Formula & Space group & System & Method & V/N [A^3/atom] \\
\hline
GaIn2PAs2 & P3m1 & - & PBEsol & 25.4 \\
MgS$_8$Sc$_4$Zn & No. 216 & - & MACE-MPA-0 (machine-learned potential) & 21.5 \\
AlGaSb$_2$ & No. 156 & - & LDA & 28.5 \\
PdPtZn$_2$ & No. 47 & biaxial ε$_∥$ = -1%, (001) plane & PET-OMAD-S (machine-learned potential) & 13.7 \\